trigonal F₆NiSn₂ (P3̄) by SCAN0 -> highest spin moment of any atom 1.830 Bohr magnetons